Simulation summary

K3Ca2UO6 (C2/m) (at 600 K) was studied in r2SCAN+U, where its frequency at which the normalised accumulated lattice thermal conductivity reaches 50% equals 62 cm^-1 and its frequency at which the normalised accumulated lattice thermal conductivity reaches 90% equals 367 cm^-1.

Within r2SCAN, Ca2CuF6 (Cmce) (at 300 K) is found to have a frequency at which the normalised accumulated lattice thermal conductivity reaches 50% of 62 cm^-1 and a frequency at which the normalised accumulated lattice thermal conductivity reaches 90% of 230 cm^-1.

BiScSe3 (R3m) (at 600 K) was studied in r2SCAN+rVV10, where its frequency at which the normalised accumulated lattice thermal conductivity reaches 50% equals 34 cm^-1 and its frequency at which the normalised accumulated lattice thermal conductivity reaches 90% equals 92 cm^-1.

Within r2SCAN+rVV10, Ba2SiTe2S2 (P21/m) (at 600 K) is found to have a frequency at which the normalised accumulated lattice thermal conductivity reaches 50% of 31 cm^-1 and a frequency at which the normalised accumulated lattice thermal conductivity reaches 90% of 70 cm^-1.

V2O3F (Amm2) (at 300 K) was studied in r2SCAN+U, where its frequency at which the normalised accumulated lattice thermal conductivity reaches 50% equals 126 cm^-1 and its frequency at which the normalised accumulated lattice thermal conductivity reaches 90% equals 293 cm^-1.

Ba2ScAlSe5 (Cmc21) (at 300 K) was studied in r2SCAN+rVV10, where its frequency at which the normalised accumulated lattice thermal conductivity reaches 50% equals 38 cm^-1 and its frequency at which the normalised accumulated lattice thermal conductivity reaches 90% equals 116 cm^-1.

ordered CaTe0.5Se0.25S0.25 (P2/m) (at 600 K) was studied in r2SCAN+rVV10, where its frequency at which the normalised accumulated lattice thermal conductivity reaches 50% equals 43 cm^-1 and its frequency at which the normalised accumulated lattice thermal conductivity reaches 90% equals 112 cm^-1.

Ba5(AsO4)3Cl (P63/m) (at 300 K) was studied in r2SCAN, where its frequency at which the normalised accumulated lattice thermal conductivity reaches 50% equals 31 cm^-1 and its frequency at which the normalised accumulated lattice thermal conductivity reaches 90% equals 94 cm^-1.

Ba2InTiS5 (Cmc21) (at 600 K) was studied in r2SCAN+rVV10, where its frequency at which the normalised accumulated lattice thermal conductivity reaches 50% equals 38 cm^-1 and its frequency at which the normalised accumulated lattice thermal conductivity reaches 90% equals 130 cm^-1.

Within r2SCAN, Li2MgGeO4 (Pmn21) (at 300 K) is found to have a frequency at which the normalised accumulated lattice thermal conductivity reaches 50% of 89 cm^-1 and a frequency at which the normalised accumulated lattice thermal conductivity reaches 90% of 260 cm^-1.

Ag2Sc2GeO6 (C2/m) (at 300 K) was studied in r2SCAN, where its frequency at which the normalised accumulated lattice thermal conductivity reaches 50% equals 70 cm^-1 and its frequency at which the normalised accumulated lattice thermal conductivity reaches 90% equals 202 cm^-1.

Ba3YInS6 (R-3c) (at 600 K) was studied in r2SCAN+rVV10, where its frequency at which the normalised accumulated lattice thermal conductivity reaches 50% equals 36 cm^-1 and its frequency at which the normalised accumulated lattice thermal conductivity reaches 90% equals 151 cm^-1.

CrTaO4 (I41md) (at 600 K) was studied in r2SCAN+U, where its frequency at which the normalised accumulated lattice thermal conductivity reaches 50% equals 74 cm^-1 and its frequency at which the normalised accumulated lattice thermal conductivity reaches 90% equals 246 cm^-1.

BaSb2B4O12 (C2/c) (at 600 K) was studied in r2SCAN, where its frequency at which the normalised accumulated lattice thermal conductivity reaches 50% equals 57 cm^-1 and its frequency at which the normalised accumulated lattice thermal conductivity reaches 90% equals 281 cm^-1.

Zn3CrN4 (Pmn21) (at 600 K) was studied in r2SCAN, where its frequency at which the normalised accumulated lattice thermal conductivity reaches 50% equals 59 cm^-1 and its frequency at which the normalised accumulated lattice thermal conductivity reaches 90% equals 108 cm^-1.

Ti2AlN (P63/mmc) (at 300 K) was studied in r2SCAN, where its frequency at which the normalised accumulated lattice thermal conductivity reaches 50% equals 174 cm^-1 and its frequency at which the normalised accumulated lattice thermal conductivity reaches 90% equals 268 cm^-1.

Within r2SCAN, CsTlO2 (R-3m) (at 300 K) is found to have a frequency at which the normalised accumulated lattice thermal conductivity reaches 50% of 65 cm^-1 and a frequency at which the normalised accumulated lattice thermal conductivity reaches 90% of 136 cm^-1.

TaRuSb (F-43m) (at 600 K) was studied in r2SCAN, where its frequency at which the normalised accumulated lattice thermal conductivity reaches 50% equals 77 cm^-1 and its frequency at which the normalised accumulated lattice thermal conductivity reaches 90% equals 156 cm^-1.

La6IrO12 (R-3) (at 300 K) was studied in r2SCAN, where its frequency at which the normalised accumulated lattice thermal conductivity reaches 50% equals 53 cm^-1 and its frequency at which the normalised accumulated lattice thermal conductivity reaches 90% equals 124 cm^-1.

VO(AsO4) (P21/c) (at 300 K) was studied in r2SCAN+rVV10, where its frequency at which the normalised accumulated lattice thermal conductivity reaches 50% equals 70 cm^-1 and its frequency at which the normalised accumulated lattice thermal conductivity reaches 90% equals 231 cm^-1.

Within r2SCAN, ordered Sr0.5Ca0.5AlSiN3 (P1) (at 600 K) is found to have a frequency at which the normalised accumulated lattice thermal conductivity reaches 50% of 71 cm^-1 and a frequency at which the normalised accumulated lattice thermal conductivity reaches 90% of 422 cm^-1.

Within r2SCAN, Mg3V2O8 (Cmce) (at 300 K) is found to have a frequency at which the normalised accumulated lattice thermal conductivity reaches 50% of 87 cm^-1 and a frequency at which the normalised accumulated lattice thermal conductivity reaches 90% of 204 cm^-1.

Ti3Ni4Bi4 (I-42m) (at 600 K) was studied in r2SCAN, where its frequency at which the normalised accumulated lattice thermal conductivity reaches 50% equals 44 cm^-1 and its frequency at which the normalised accumulated lattice thermal conductivity reaches 90% equals 88 cm^-1.

Within r2SCAN+rVV10, In2S3 (Cmc21) (at 600 K) is found to have a frequency at which the normalised accumulated lattice thermal conductivity reaches 50% of 34 cm^-1 and a frequency at which the normalised accumulated lattice thermal conductivity reaches 90% of 91 cm^-1.